Simulation summary

ScIn6GaN8 [C2/m], neutral N vacancy (site 3 of 4), 32-atom cell, from the pure elements / GGA-PBEsol / defect formation enthalpy ΔH_f: 1.90 eV
Ta6CrAlC4 [P-6m2], neutral vacancy on the Ta sublattice (site 1 of 3), relative to the pure elements, supercell of 48 atoms / r²SCAN / defect formation enthalpy ΔH_f: 3.34 eV